DFT results

Calculations on the dissociation Si3H8* → SiH3SiHSiH3* + H* on the mixed Ru/Si-terminated RuSi(110) surface (CsCl structure) precovered with 3.1 PF3 per nm² (in-plane cell area 0.97 nm²) with r2SCAN+rVV10//rev-vdW-DF2 (remark: the same calculation in rev-vdW-DF2 missed its lab check on clean surfaces' barriers) yield an apparent activation energy relative to the gas-phase reactant of -1.93 eV and a transition-state energy relative to that on the clean surface, both referenced to the gas phase of 1.62 eV. Calculations on an N atom (in C6H19N3OTa; bonded to 2 C and Ta; one of 2 alike) of the adsorbed product of the step O-Ta(NMe2)4* + H2O → O-Ta(NMe2)3(OH)* + HNMe2 (earlier: Ta(NMe2)5 binds at O-H and loses NMe2 as HNMe2) on amorphous InGaZnO4 bearing 6.9 OH groups per square nanometer (surface coverage 0.86 nm⁻²) with r2SCAN ΔSCF on r2SCAN+rVV10 geometries (remark: its lab check passed, but had no case like this; one small patch, and a learned potential made the glass; the surface is metastable, as it has a lower form; the product may have lower forms) yield a N 1s BE (vs. E_vac of the adsorbate-free surface, one-point calibration to experiment) of 402.69 eV. With r²SCAN, we obtain for an O atom (neighbours Ga at 1.85 Å (which has 4 O), Ga at 1.91 Å (4 O), Ga at 2.05 Å (4 O); 2.38 Å from the defect) at an O vacancy holding two H (charge 0; as two H on metals; the missing O was bonded to 3 Ga and 1 Zn; nearest metals Ga at 1.7 Å, Ga at 2.0 Å, Ga at 2.4 Å, Zn at 2.7 Å and Ga at 3.5 Å) in a-In–Ga–Zn–O with cation ratio In:Ga:Zn = 1:4:1 (remark: such values missed their lab check; a learned potential made the glass) a ¹⁷O quadrupolar coupling constant C_Q of 6.31 MHz and a quadrupolar asymmetry of 0.59. Calculations on an ordered monolayer of the phosphonic acid C10H6F17O3P (R-PO(OH)2 → RPO3H* + ½ H2, R = 1H,1H,2H,2H-perfluorodecyl) on bare Rh(111) substrate (2.68 molecules/nm², 1 per cell) with optB88-vdW on rev-vdW-DF2 geometries (remark: not checked against measurements; noisy by about 0.05 eV) yield a surface work function prior to functionalisation of 5.46 eV. With r2SCAN ΔSCF, we obtain for an In atom (neighbours O at 2.01, 2.05, 2.07, 2.25 and 2.44 Å; nearest metal In at 3.06 Å; 2.28 Å from the defect) at an O vacancy (charge +2; the missing O was bonded to 3 In and 1 Ga; nearest metals In at 2.3 Å, In at 2.4 Å, Ga at 2.4 Å, In at 2.5 Å and Ga at 3.7 Å) in amorphous In-Ga-Zn oxide (In:Ga:Zn = 3:2:1) (remark: not checked against measurements; a learned potential made the glass; without the cell's charged background, about 0.2 eV higher per unit of positive charge) an In 3d core-level shift (CLS) from the mean In binding energy in the pristine film of 0.51 eV. Calculations on the O PKA in HfO2 (hafnium(IV) oxide) (baddeleyite-type P2_1/c (a < b < c, β = 99°), 3-fold coordinated by Hf, 192 atoms, T = 0 K, PKA direction [0.56 1 0.7], 55° from the direction toward a bonded neighbour, passing 0.8 Å from the O atom 2.7 Å ahead) with r2SCAN molecular dynamics yield a max. PKA displacement (E_PKA = 32.6 eV) of 3.97 Å and a max. PKA displacement (E_PKA = 35.7 eV) of 6.95 Å. Calculations on the gas-phase ion-pair formation e⁻ + Zr(SiH3)(NMe2)3 → Zr(NMe2)3⁺ + SiH3⁻ + e⁻ with ωB97M-V//ωB97X-D3(BJ) (remark: not checked against measurements) yield a thermochemical threshold Eth(0 K) of 6.64 eV. Calculations on a Pb adatom on Pd(100) with r2SCAN+rVV10 (remark: this method missed its lab check on metal adatoms; the slab's magnetism may be an artefact) yield an adsorption energy relative to the free atom (negative = bound) of -5.070 eV. With HISS + one-dimensional multiphonon theory with HSE06 coupling, we obtain for the arsenic–vacancy pair (E center) in Ge (germanium) (total spin moment of 0 μB in the -1 charge state and 1 μB in the -2 charge state) (remark: the spin is unsure; other routes probably dominate; such values missed their lab check badly, and real capture can be far faster) an electron trapping cross-section at 300 K, direct multiphonon mechanism, trap charge -1 before capture of 4e-20 cm². Calculations on random substitution of iridium by niobium in Ir (iridium) [Fm-3m] (concentration of 2.9 per 100 host sites) with GGA-PBEsol yield a root mean square deviation (RMSD) of atomic positions from the lattice sites of 0.02 Å and an ε₁,max over all cells, relative to the perfect crystal at equal volume, ±2 points of 0.1 %. With rev-vdW-DF2, we obtain for gaseous AlC11H29OSi2, the monomer of Al2(CH2SiMe3)4(OiPr)2 (CH2SiMe3 has SMILES C[Si](C)(C)[CH2-]) (corresponding to a hypothetical crystal of space group P-1 with a primitive cell of 2 formula units, packed as in the In analogue) a net dipole moment of 1.25 D. With transition-state theory on HSE06-D3(BJ)//r2SCAN+rVV10, we obtain for the etch step (*O)SiF3 + HF(g) + HF(g) → *OH + HF(g) + SiF4(g) (HF breaking the last Si-O back bond, with a second HF as the proton's relay; once the site has reacted with 2 HF) on amorphous SiO2 with 1.4 free OH per nm² (at the Si that starts bonded to F at 1.56, F at 1.57, F at 1.58 and O at 1.59 Å, whose 1.59 Å bond breaks, 1.45 nm² cell) (remark: r2SCAN+rVV10 missed its lab check on barriers; a lower path may exist; one patch of a glass that a learned potential made; one site of one small amorphous model; the barrier may be largely the molecule's release from another site; the surface is metastable, as it has a lower form) a log10 of the rate constant in s⁻¹ for passage from the adsorbed state through the TS at 25 °C of -11.1, a log10 of the rate constant in s⁻¹ for passage from the adsorbed state through the TS at 250 °C of -1.1 and a log10 of the rate constant in s⁻¹ for passage from the adsorbed state through the TS at 600 °C of 4.3. Calculations on baddeleyite-type (P21/c) ZrO2 with Mg substituting 3.12% of the cations, dopant-compensating vacancies on 1.56% of the O sites and additional uncompensated vacancies on 1.56% of the O sites (zero external stress, random alloy modelled by one Zr31MgO62 SQS) with HSE (remark: not checked against measurements) yield a calculated energy gap (counting any defect levels) of 2.43 eV. With DD-RSH-CAM, we obtain for a ruthenium interstitial in ordered GeSe0.75S0.25 [P-1] (ordered alloy) (remark: a lower state may be missing; less sure for a partly filled d or f shell; a charge may not be stable; this method missed its lab check) a (-1/-2) level relative to the valence band maximum of 0.93 eV and a (-1/-2) level's depth below the conduction band minimum of 0.48 eV. Calculations on a shorted PbZr0.5Ti0.5O3-based FeCAP (P4mm phase, (001) orientation) with Cu(001) electrodes (16 cation planes thick, ending in (Zr,Ti)O2 below and PbO above, ordered alloy, fcc Cu strained to fit the film, single domain, at the bottom electrode) with r2SCAN+rVV10 (remark: this method missed its lab check; an interface reacted; includes any change in the interface's bonding) yield a change in electron Schottky barrier height on polarization reversal (P away from minus toward the electrode) of 1.08 eV and an effective screening length of the metal–ferroelectric interface of 0.060 Å. With r2SCAN with semicore states, we obtain for an O atom (bonded to 3 Ga at 1.80 to 2.22 Å) in amorphous indium-gallium oxide (1:2 In:Ga) (defect-free, melt-quenched sample 3) (remark: such values missed their lab check; a learned potential made the glass) a ¹⁷O quadrupolar coupling constant C_Q of 5.05 MHz.